Simulation summary

(001)-oriented silicon with a clean 2×1 surface, reaction NH3(g) → NH2* + H* (dissociative adsorption) at facing atoms of two dimer rows (bare Si and bare Si), 2.36 nm² surface cell by transition-state theory on HSE06-D3(BJ)//r²SCAN+rVV10 (remark: r2SCAN+rVV10 missed its lab check on barriers; its electronic state is in doubt; the path was followed in a higher electronic state) -> common logarithm of the reaction rate in s⁻¹ per open site under 1 Torr of reactant gas at 600 °C 3.8, common logarithm of the reaction rate in s⁻¹ per open site under 1 Torr of reactant gas at 800 °C 3.6, common logarithm of the reaction rate in s⁻¹ per open site under 1 Torr of reactant gas at 1000 °C 3.4, log10 of the rate constant (s⁻¹) for reaction from the adsorbed state at 400 °C 3.2, log10 of the rate constant (s⁻¹) for reaction from the adsorbed state at 600 °C 5.3, log10 of the rate constant (s⁻¹) for reaction from the adsorbed state at 800 °C 6.7